Calculated properties

At the r²SCAN ΔSCF on r²SCAN+rVV10 geometries level, an N atom (in a molecule with no bond to the surface; bonded to 2 C and Hf; one of 4 alike) of intact adsorbed Hf(NEt2)4 on hydroxylated α-Al$_2$O$_3$(0001) termination with 15.3 μ-OH/nm² (coverage 0.73 per nm²) (remark: not checked against measurements) shows a core-level N 1s binding-energy shift (relative to N bonded to 2 C and Hf in gaseous Hf(NEt2)4) of -0.65 eV, an initial-state part of the N 1s shift (relative to N bonded to 2 C and Hf in gaseous Hf(NEt2)4) of 0.08 eV and a final-state (screening) part of the N 1s shift (relative to N bonded to 2 C and Hf in gaseous Hf(NEt2)4) of -0.73 eV.